Simulation summary

A Ga atom (bonded to 4 O; 2.98 Å from the defect) at an O vacancy holding two H (charge 0; as two H on metals; the missing O was bonded to 3 Ga; nearest metals Ga at 1.6 Å, Ga at 2.1 Å, Ga at 2.4 Å, In at 3.3 Å and Ga at 3.4 Å) in In-Ga-O in the amorphous phase (In:Ga at. ratio 1:1) was studied in LAK on r2SCAN geometries (remark: such values missed their lab check; a learned potential made the glass; includes a lasting rearrangement of the glass; the sign means little, as η is near 1), where its C_Q(⁷¹Ga) equals 16.3 MHz.
A Ga atom (bonded to 4 O at 1.86 to 1.89 Å) in amorphous Ga-Zn oxide (Ga:Zn = 1:2) (defect-free, quenched sample 3) was studied in LAK on r2SCAN geometries (remark: such values missed their lab check; a learned potential made the glass), where its C_Q(⁷¹Ga) equals -3.9 MHz.
A Ga atom (bonded to 4 O; 3.27 Å from the defect) at interstitial H (charge -1; as a hydroxyl; nearest metals Ga at 2.4 Å, Ga at 2.5 Å, In at 3.1 Å, Ga at 3.3 Å and Ga at 3.3 Å) in a-In–Ga–Zn–O with cation ratio In:Ga:Zn = 1:2:1 was studied in r²SCAN (remark: such values missed their lab check; a learned potential made the glass; metals trap two of the electrons, and in HSE06 such forms are almost never as stable as charge +1; includes a lasting rearrangement of the glass), where its C_Q(⁷¹Ga) equals 19.3 MHz and its EFG asymmetry parameter η equals 0.76.
A Ga atom (bonded to 4 O; to 5 O without the defect; 2.27 Å from the defect) at an O vacancy holding two H (charge +2; as one H on metal and a hydroxyl; the missing O was bonded to 3 Ga; nearest metals Ga at 1.9 Å, Ga at 2.3 Å, Ga at 2.5 Å, Ga at 2.7 Å and Ga at 2.9 Å) in Ga₂O₃ in the amorphous state was studied in HSE06 on r2SCAN geometries (remark: such values missed their lab check; a learned potential made the glass), where its C_Q(⁷¹Ga) equals 24.7 MHz.